## cubic NbAl12 (Im-3, No. 204)
MACE-MPA-0 (machine-learned potential) results
bulk modulus K: 87 GPa

## WMoN2 (P3m1)
WC results
electronic DOS in a window of about ±0.2 eV centered on the Fermi energy: 0.644 states/eV per atom